Within r2SCAN+U+rVV10, Al2TiBr8 (space group Pnnm) (at 300 K) is found to have a cubic forces at classical thermal displacements percent of harmonic of 21, a four phonon percent of heat carrying phonons scattering of 17 and a tunnelling percent of conductivity of 15. CaMn(SeO4)2 (space group I-4m2) (at 300 K) was studied in r2SCAN+U, where its cubic forces at classical thermal displacements percent of harmonic equals 16, its four phonon percent of heat carrying phonons scattering equals 19 and its tunnelling percent of conductivity equals 26. SrCa₅Te₆ (space group C2/m, No. 12) (T = 600 K) was studied in r2SCAN+rVV10, where its cubic forces at classical thermal displacements percent of harmonic equals 28 and its four phonon percent of heat carrying phonons scattering equals 16. BN (space group P6̄m2, No. 187) (T = 300 K) was studied in r2SCAN+rVV10, where its cubic forces at classical thermal displacements percent of harmonic equals 9, its four phonon percent of heat carrying phonons scattering equals 10 and its tunnelling percent of conductivity equals 0.00. Ca₂Sb (space group I4/mmm, No. 139) (T = 600 K) was studied in r2SCAN+rVV10, where its cubic forces at classical thermal displacements percent of harmonic equals 24, its four phonon percent of heat carrying phonons scattering equals 17 and its tunnelling percent of conductivity equals 9. Within r2SCAN, Mg₂(SeO₃)F₂ (space group Pnma, No. 62) (T = 300 K) is found to have a cubic forces at classical thermal displacements percent of harmonic of 15, a four phonon percent of heat carrying phonons scattering of 4 and a tunnelling percent of conductivity of 8. Within r2SCAN, Ag₂MgSiS₄ (space group I4̄2m, No. 121) (T = 300 K) is found to have a cubic forces at classical thermal displacements percent of harmonic of 21, a four phonon percent of heat carrying phonons scattering of 26 and a tunnelling percent of conductivity of 18. Ni2CoTeO6 (space group R3) (at 300 K) was studied in r2SCAN+U, where its cubic forces at classical thermal displacements percent of harmonic equals 14, its four phonon percent of heat carrying phonons scattering equals 4 and its tunnelling percent of conductivity equals 2. Sr₂P₂S₆ (space group P2₁/c, No. 14) (T = 600 K) was studied in r2SCAN, where its cubic forces at classical thermal displacements percent of harmonic equals 23, its four phonon percent of heat carrying phonons scattering equals 12 and its tunnelling percent of conductivity equals 22. Within r2SCAN, CoAl₂Cr₃S₈ (space group R3m, No. 160) (T = 600 K) is found to have a cubic forces at classical thermal displacements percent of harmonic of 23, a four phonon percent of heat carrying phonons scattering of 7 and a tunnelling percent of conductivity of 5. CoAl3O6 (space group R3) (at 300 K) was studied in r2SCAN+U, where its cubic forces at classical thermal displacements percent of harmonic equals 11, its four phonon percent of heat carrying phonons scattering equals 2 and its tunnelling percent of conductivity equals 1. Within r2SCAN, KEuSiS₄ (space group P2₁, No. 4) (T = 300 K) is found to have a cubic forces at classical thermal displacements percent of harmonic of 20, a four phonon percent of heat carrying phonons scattering of 11 and a tunnelling percent of conductivity of 12. MgMo₂O₅ (space group Cmcm, No. 63) (T = 300 K) was studied in r2SCAN+U, where its cubic forces at classical thermal displacements percent of harmonic equals 15, its four phonon percent of heat carrying phonons scattering equals 15 and its tunnelling percent of conductivity equals 7. Sr3As2 (space group P-3m1) (at 300 K) was studied in r2SCAN+rVV10, where its cubic forces at classical thermal displacements percent of harmonic equals 18, its four phonon percent of heat carrying phonons scattering equals 13 and its tunnelling percent of conductivity equals 14. Within r2SCAN, Ba₂Sb₂O₇ (space group Imma, No. 74) (T = 300 K) is found to have a cubic forces at classical thermal displacements percent of harmonic of 15, a four phonon percent of heat carrying phonons scattering of 14 and a tunnelling percent of conductivity of 15. Within r2SCAN, Sr₂RhRuO₆ (space group R3̄, No. 148) (T = 300 K) is found to have a cubic forces at classical thermal displacements percent of harmonic of 18, a four phonon percent of heat carrying phonons scattering of 24 and a tunnelling percent of conductivity of 23. Within r2SCAN+rVV10, BaMg₂P₂ (space group P3̄m1, No. 164) (T = 300 K) is found to have a cubic forces at classical thermal displacements percent of harmonic of 18, a four phonon percent of heat carrying phonons scattering of 4 and a tunnelling percent of conductivity of 1. chalcopyrite CuGaSe₂ (T = 600 K) was studied in r2SCAN, where its cubic forces at classical thermal displacements percent of harmonic equals 30, its four phonon percent of heat carrying phonons scattering equals 26 and its tunnelling percent of conductivity equals 5. LiBa₂Fe₂N₃ (space group C2/c, No. 15) (T = 600 K) was studied in r2SCAN, where its cubic forces at classical thermal displacements percent of harmonic equals 29, its four phonon percent of heat carrying phonons scattering equals 9 and its tunnelling percent of conductivity equals 15. ZnInGaO₄ (space group Cmcm, No. 63) (T = 600 K) was studied in r2SCAN, where its cubic forces at classical thermal displacements percent of harmonic equals 25, its four phonon percent of heat carrying phonons scattering equals 15 and its tunnelling percent of conductivity equals 7. Sr4CoNbO8 (space group Cmmm) (at 300 K) was studied in r2SCAN+U, where its cubic forces at classical thermal displacements percent of harmonic equals 14, its four phonon percent of heat carrying phonons scattering equals 8 and its tunnelling percent of conductivity equals 6. Ca2MnSbO6 (space group P21/m) (at 300 K) was studied in r2SCAN+U, where its cubic forces at classical thermal displacements percent of harmonic equals 15, its four phonon percent of heat carrying phonons scattering equals 13 and its tunnelling percent of conductivity equals 12. Within r2SCAN+rVV10, SrCa2Bi2 (space group P-3m1) (at 600 K) is found to have a cubic forces at classical thermal displacements percent of harmonic of 28, a four phonon percent of heat carrying phonons scattering of 13 and a tunnelling percent of conductivity of 5. Within r2SCAN, Y2HfS5 (space group Pnma) (at 600 K) is found to have a cubic forces at classical thermal displacements percent of harmonic of 22, a four phonon percent of heat carrying phonons scattering of 6 and a tunnelling percent of conductivity of 20.